Computed values

When hexagonal Sc3Ru3GeP2 (space group P-62m) is calculated with r2SCAN meta-GGA, the average interband dielectric loss factor ε″ over the 800–2500 nm band is 13.
When tetragonal Ta2Ru5GaB2 (space group P4/mbm) is calculated with r2SCAN meta-GGA, the average interband dielectric loss factor ε″ over the 800–2500 nm band is 16.
When hexagonal Zr4AuGeC2 (space group P-6m2) is calculated with r2SCAN meta-GGA, the average interband dielectric loss factor ε″ over the 800–2500 nm band is 39.
We ran r2SCAN meta-GGA on La2Ni4PdAs3 (space group P-4m2) and found that its average interband dielectric loss factor ε″ over the 800–2500 nm band is 25.
We ran r2SCAN+rVV10 on monoclinic Sr2PtP (space group P2_1/m) and found that its average interband dielectric loss factor ε″ over the 800–2500 nm band is 7.6.
When tetragonal SmScSi (space group I4/mmm) is calculated with r2SCAN meta-GGA, the average interband dielectric loss factor ε″ over the 800–2500 nm band is 18.
When SmZn5 (space group P6/mmm) is calculated with r2SCAN meta-GGA, the average interband dielectric loss factor ε″ over the 800–2500 nm band is 26.
When monoclinic Rh2SnSi (space group P2_1/c) is calculated with r2SCAN meta-GGA, the average interband dielectric loss factor ε″ over the 800–2500 nm band is 22.
We ran r2SCAN meta-GGA on PuOs2Si2 (space group I4/mmm) and found that its average interband dielectric loss factor ε″ over the 800–2500 nm band is 31.
When rutile-type RuO2 is calculated with r2SCAN meta-GGA, the average interband dielectric loss factor ε″ over the 800–2500 nm band is 19.
When tetragonal Mg2Ir5AlP2 (space group P4/mbm) is calculated with r2SCAN meta-GGA, the average interband dielectric loss factor ε″ over the 800–2500 nm band is 28.
We ran r2SCAN meta-GGA on tetragonal Ni5Pt3 (space group P4/mmm) and found that its average interband dielectric loss factor ε″ over the 800–2500 nm band is 42.